Computed values

r²SCAN run on Ba2CoGa in R3m, on the lattice of Ba2PtGa finished: density of states within about 0.2 eV of the Fermi level = 1.148 states/eV per atom
mBEEF run on intermetallic PdNiAgSn in I-4m2, lattice fixed to that of PdNiCuSn finished: density of states within about 0.2 eV of the Fermi level = 0.414 states/eV per atom, mean Fermi velocity = 6.949 10⁵ m/s, largest spin moment on one atom = 0.000 μB
rev-vdW-DF2 run on lanthanum zinc germanide (LaZnGe) in Imma finished: density of states within about 0.2 eV of the Fermi level = 0.662 states/eV per atom
HSE run on HfGa2 in Cmcm finished: density of states within about 0.2 eV of the Fermi level = 0.402 states/eV per atom
BEEF-vdW run on PdCu3 in P63/mmc finished: density of states within about 0.2 eV of the Fermi level = 0.320 states/eV per atom
r²SCAN run on intermetallic SrPdCd4 in P-6m2, lattice fixed to that of SrPdAg4 finished: density of states within about 0.2 eV of the Fermi level = 0.493 states/eV per atom, Drude plasma energy (mean over directions) = 6.235 eV, Drude plasma energy (in the basal plane) = 5.771 eV, Drude plasma energy (along c) = 7.072 eV, resistivity times mean free path, ρλ (mean over directions) = 11.28 10⁻¹⁶ Ω m², resistivity times mean free path, ρλ (in the basal plane) = 13.05 10⁻¹⁶ Ω m²
rev-vdW-DF2 run on PbSi2CGe2 in Imm2 finished: density of states within about 0.2 eV of the Fermi level = 0.368 states/eV per atom
GGA-PBEsol run on CoGeSi in F-43m finished: density of states within about 0.2 eV of the Fermi level = 0.432 states/eV per atom, mean Fermi velocity = 6.506 10⁵ m/s, shear modulus (Hill average) = 52.01 GPa, Young's modulus (Hill average) = 140.4 GPa, elastic constant C11 = 211.4 GPa, elastic constant C12 = 128.5 GPa
r²SCAN+SOC run on cadmium yttrium nitride (CdY3N) in Pmmm finished: density of states within about 0.2 eV of the Fermi level = 0.625 states/eV per atom
GGA-PBEsol run on intermetallic MgMnCo2 in P4/mmm finished: density of states within about 0.2 eV of the Fermi level = 0.771 states/eV per atom, mean Fermi velocity = 2.099 10⁵ m/s, spin polarisation near the Fermi level = 57.30 %, shear modulus (Hill average) = 82.48 GPa, Young's modulus (Hill average) = 208.8 GPa, elastic constant C11 = 236.6 GPa
optB88-vdW run on WTaSSe3 in P3m1 finished: density of states within about 0.2 eV of the Fermi level = 0.495 states/eV per atom
r²SCAN run on niobium vanadium carbide (NbVC) in P4/nmm finished: density of states within about 0.2 eV of the Fermi level = 0.388 states/eV per atom, Drude plasma energy (mean over directions) = 5.051 eV, Drude plasma energy (in the basal plane) = 5.488 eV, Drude plasma energy (along c) = 4.035 eV, resistivity times mean free path, ρλ (mean over directions) = 11.53 10⁻¹⁶ Ω m², resistivity times mean free path, ρλ (in the basal plane) = 9.646 10⁻¹⁶ Ω m²